Calculated properties

[r2SCAN] Rb4K3Au3O2 (space group Immm): formation energy per atom = -0.7 eV/atom
[r2SCAN] Ba2CdB6O12 (space group R-3): formation energy per atom = -2.7 eV/atom
[r2SCAN] SmMoO4Cl (space group C2/m): formation energy per atom = -2.7 eV/atom
[r2SCAN] gadolinium zirconate (space group C2/m): formation energy per atom = -3.6 eV/atom
[r2SCAN] ScCoAl5 (space group P4/mmm): formation energy per atom = -0.5 eV/atom
[r2SCAN] molybdic anhydride (space group R3c): formation energy per atom = -2.1 eV/atom [experiment: MoO3 (orthorhombic MoO3 type, Pnma): formation enthalpy -180.3 kcal/mol (298 K)]
[r2SCAN+rVV10] CsSmS2 (space group R-3m): formation energy per atom = -2.2 eV/atom
[r2SCAN+rVV10] Ga2SeS2 (space group I41md): formation energy per atom = -0.8 eV/atom
[r2SCAN] Mg(BF4)F (space group C2/c): formation energy per atom = -3.4 eV/atom
[r2SCAN] orthorhombic cobalt diselenide (space group Pnnm): formation energy per atom = -0.3 eV/atom [experiment: CoSe2 (Pa-3): formation enthalpy -105.5 kJ/mol (298.15 K, selected mean of calorimetric and electrochemical cell values)]
[r2SCAN] Na2Mg2FeH8 (space group Pbam): formation energy per atom = -0.3 eV/atom
[r2SCAN] BaGaSnH (space group P3m1): formation energy per atom = -0.6 eV/atom
[r2SCAN+rVV10] BaGa2Se2S2 (space group Cccm): formation energy per atom = -1.3 eV/atom
[r2SCAN] Ge3Se2S (space group C2/m): formation energy per atom = -0.1 eV/atom
[r2SCAN+U] Ca3Mn2Si4O14 (space group C2/c): formation energy per atom = -3.0 eV/atom
[r2SCAN] MgRh6P4 (space group P-6m2): formation energy per atom = -0.8 eV/atom
[r2SCAN] YCuP2 (space group P4/nmm): formation energy per atom = -1.0 eV/atom
[r2SCAN+rVV10] SrH4P2O6 (space group P-1): formation energy per atom = -1.9 eV/atom
[r2SCAN] USi3 (space group Pm-3m): formation energy per atom = -0.3 eV/atom [experiment: formation enthalpy -31.6 kcal/mol (298 K)]
[r2SCAN] RhSbO4 (space group I41md): formation energy per atom = -1.3 eV/atom
[r2SCAN] hexagonal bismuth orthophosphate (space group P3121): formation energy per atom = -2.1 eV/atom [experiment: BiPO4 (monoclinic, P21/c): formation enthalpy -1173 kJ/mol]
[r2SCAN] HfZrTiPd4As4 (space group Pm): formation energy per atom = -0.8 eV/atom
[r2SCAN] LiLa2HO3 (space group Immm): formation energy per atom = -2.8 eV/atom
[r2SCAN] brownmillerite-type Ca2MnAlO5: formation energy per atom = -3.0 eV/atom
[r2SCAN] c-sodium tetraselenophosphate: formation energy per atom = -0.9 eV/atom
[r2SCAN] diboron trioxide-II: formation energy per atom = -2.5 eV/atom [experiment: B2O3 (hexagonal, P3121): formation enthalpy -2.6383 eV/atom (298 K)]
[r2SCAN] magnesium hexafluorogermanate (space group R-3): formation energy per atom = -3.1 eV/atom
[r2SCAN] BaPtGeO6 (space group P312): formation energy per atom = -1.5 eV/atom
[r2SCAN] PrBi2O4Br (space group P4/mmm): formation energy per atom = -2.1 eV/atom
[r2SCAN] CdSnGeAsP (space group P1): formation energy per atom = -0.1 eV/atom
[r2SCAN] lithium zinc chloride (space group Fd-3m): formation energy per atom = -1.8 eV/atom
[r2SCAN] La2WO6 (space group Pmn21): formation energy per atom = -3.3 eV/atom [experiment: La2WO6 (phase not stated): formation enthalpy -2807 kJ/mol, or -3.233 eV/atom]